Calculations on the rhombohedral BaMgC2O6 (11-20) surface (R-3m, no. 166) (thickness t = 5.1 Å) with PBE yield an EA of 2.44 eV.